First-principles data

We ran PBE+D3(BJ) on gamma-CuI(110) in F-43m (8.4 Å thick film) and found that its calculated min. direct gap is 1.734 eV. In experiments on bulk CuI (zincblende, F-43m), the band gap is 3.1 eV.